cesium manganese bromide (CsMnBr$_{3}$) (P6$_{3}$/mmc, #194), (10$\bar{1}$0) surface plane, t$_{film}$ = 6.5 Å; r2SCAN+rVV10 (remark: not the ground state); net magnetic moment 1.00 μB/atom
SrMg$_{5}$P$_{4}$ (11$\bar{2}$0) surface (P$\bar{3}$m1, #164), t$_{film}$ = 8.4 Å; DFT-HSE06; computed band gap 2.00 eV
GaAl$_{2}$N$_{2}$P (11$\bar{2}$0) surface (P3m1, #156), t$_{film}$ = 10.0 Å; r2SCAN+D3(BJ); electron affinity 4.01 eV
Hf10NiPd (C2/m); MVS; density of states within about 0.4 eV of the Fermi level 0.998 states/eV per atom
Sr$_{2}$AgCu$_{3}$As$_{4}$ (P$\bar{4}$m2, #115), neutral $\mathrm{V_{As}}$ defect (site 2 of 3), 30 atoms per supercell, pure elements as reference; PET-OMat-S (machine-learned potential); formation energy 0.56 eV
tistarite (titanium(III) oxide), $\mathrm{In_{Ti}}$ defect, site fraction 1/16; GFN1-xTB (tight binding); density of states within about 0.4 eV of the Fermi level 1.349 states/eV per atom
AuCu3Zn4 (P4/mmm), In substituting for Zn, 1 in 16; WC; density of states within about 0.4 eV of the Fermi level 0.240 states/eV per atom
SrCa2Pt9 (R-3m), Zr substituting for Sr, 1 in 4; DFT-PBEsol; substitution energy 0.63 eV
HfIr$_{3}$Ge$_{4}$ (Pm, #6); vdW-DF2; density of states within about 0.4 eV of the Fermi level 0.460 states/eV per atom
Ag4InBi (F-43m), Al substituting for In, 1 in 4; B1WC (remark: doubtful); computed widest gap near the Fermi level 0.388 eV; computed gap between filled and empty levels 0.388 eV
PdBr$_{3}$ (C2/m, #12), freestanding sheet, 2 layers thick; PBEsol+DMFT; computed band gap 0.00 eV
VPd (1 0 0) surface (Pnma, #62), t$_{film}$ = 4.6 Å; DFT-PBEsol; density of states within about 0.2 eV of the Fermi level 0.981 states/eV per atom
Ba$_{3}$Fe$_{2}$InO$_{9}$ (P$\bar{3}$m1, #164), $\mathrm{Mn_{Fe}}$ defect, site fraction 1/4; PBEsol+DMFT; largest lasting moment of a d shell in the paramagnet 3.405 μB; largest instantaneous moment of a d shell 3.611 μB
ScBiS3 (P21/m), (100) surface, 6.1 Å film; DFT-PBEsol; ionization energy 5.91 eV
NbRh (P4/mmm), Ta substituting for Rh, 1 in 16; OFR2 (remark: doubtful: it includes the strain energy of another functional's geometry); substitution energy 1.33 eV
Ti$_{6}$Ta$_{2}$Mo (11$\bar{2}$0) surface (P$\bar{3}$, #147), t$_{film}$ = 7.8 Å; DFT-HSE06 (remark: doubtful: it includes the strain energy of another functional's geometry); surface energy 2.35 J/m2
AgIn$_{5}$S$_{4}$Se$_{4}$ (P$\bar{4}$2m, #111), $\mathrm{Zn_{In}}$ defect (next to 2 S and 2 Se), site fraction 1/10; DFT-r2SCAN; substitution energy 0.47 eV
VPt3 (Pm-3m), Mg substituting for Pt, 4.17% Mg; DFT-r2SCAN; density of states within about 0.4 eV of the Fermi level 0.798 states/eV per atom; spin polarisation near the Fermi level 68.46 %; largest spin moment on one atom 1.831 μB
WCo$_{3}$Al$_{2}$ (1 1 0) surface (P4/mmm, #123), t$_{film}$ = 5.8 Å; DFT-PBEsol; surface energy 2.81 J/m2
In$_{4}$P$_{3}$Sb (P1, #1), neutral $\mathrm{V_{In}}$ defect (site 2 of 4), 32-atom supercell; MS-PBEl; computed widest gap near the Fermi level 0.440 eV; computed gap between filled and empty levels 0.000 eV
Y8CuTe4Se3 (R-3m), Br substituting for Se, 1 in 6; DFT-PBEsol; density of states within about 0.4 eV of the Fermi level 0.497 states/eV per atom
TiNb2Mo3 (Cmm2), (010) surface, 9.0 Å film; DFT (LDA); work function 4.31 eV
V$_{4}$Mo$_{3}$ (R$\bar{3}$m, #166); PET-OMAD-S (machine-learned potential); lowest optical phonon at the zone centre (negative if imaginary) 155.4 cm⁻¹
Sr$_{4}$CaO$_{5}$ (1 1 0) surface (I4/m, #87), t$_{film}$ = 11.3 Å; DFT-HSE06; surface energy 0.92 J/m2